Calculated properties

- non-crystalline Ga2O3, Ga atom (bonded to 4 O at 1.84 to 1.90 Å), defect-free, quenched sample 5: r²SCAN (remark: such values missed their lab check; a learned potential made the glass) ⁷¹Ga quadrupole coupling constant (C_Q) -21.2 MHz, quadrupole asymmetry parameter η 0.24
- amorphous In-Ga-O with In:Ga = 1:5, Ga atom (bonded to 5 O; 3.48 Å from the defect) at an O vacancy (charge 0; the missing O was bonded to 1 In and 2 Ga; nearest metals Ga at 1.6 Å, Ga at 2.1 Å, In at 2.2 Å, Ga at 3.0 Å and Ga at 3.3 Å): LAK on r2SCAN geometries (remark: such values missed their lab check; a learned potential made the glass; the sign means little, as η is near 1) ⁷¹Ga quadrupole coupling constant (C_Q) 10.6 MHz